First-principles data

We ran r2SCAN on TcSi23O48 [C2] and found that its volume per atom is 12.8 Å³ per atom.
We ran PBEsol on Al6NiTi12Si17 [Amm2] and found that its shear modulus G is 100 GPa and its E is 241 GPa.
When MgHf5TiTaN10 [Cm] is calculated with r2SCAN, the volume per atom is 11.7 Å³ per atom.
We ran r2SCAN on ReTa2Ge [P4/nmm] and found that its calculated energy gap is 0.00 eV.